Compound, Symmetry, System, Theory, Result
CdGeN2, R3m, on the lattice of ZnGeN2, DFT (LDA), density of states within about 0.2 eV of the Fermi level 0.094 states/eV per atom
Ti2CN, P4/mmm, -, DFT-PBE, density of states within about 0.2 eV of the Fermi level 0.320 states/eV per atom; mean Fermi velocity 5.927 10⁵ m/s